Computed values

triclinic AgCa$_4$Mg$_3$Sr$_4$ in P1, No. 1 by DFT (PBEsol) (remark: doubtful: the cell and its end members may not have kept one structure) => mixing enthalpy with respect to C2/m SrCaAg and C2/m SrCaMg 13.64 meV/atom